Simulation summary

| crystal | space group | functional | result |
|---|---|---|---|
| Ca₂Ag₅Al₄ | Fmmm, No. 69 | DFT-r2SCAN | unscreened free-carrier plasma energy ħω_p 4.20 eV; smallest principal Drude plasma energy ħω_p 3.98 eV; energy of the lowest plasmon mode 9.30 eV; −ε1/ε2 at 633 nm 0.75; solar absorptance of an opaque sample 32 %; visible transmittance T_vis at a film thickness of 10 nm 32 % |
| CsCaBiO₃ | P2₁/m, No. 11 | r2SCAN+rVV10 | average Bader volume of Cs 37.6 Å^3; average Bader volume of Ca 13.0 Å^3; average Bader volume of Bi 26.6 Å^3; average Bader volume of O 18.1 Å^3 |